| formula | system | theory | remark | mean ΔE_rxn from zero up to this coverage [eV] |
|---|---|---|---|---|
| initially bare α-quartz SiO2(0001), closed by siloxane bridges, after replacing 0.7 O per nm² by S | reaction O(surface) + 1/2 S2(g) → S(surface) + 1/2 O2(g), cell area 1.44 nm² | r²SCAN+rVV10 | not checked against measurements | 3.33 |
| (1-102)-oriented α-phase Al2O3 (initially adsorbate-free) with 2 Br substituted per O removed, at 4.1 O removed per nm² | reaction O(surface) + Br2(g) → 2 Br(surface) + 1/2 O2(g), cell area 1.22 nm² | HSE06//r²SCAN+rVV10 | not checked against measurements; a rebuilt layer, which a real surface needn't reach | 0.76 |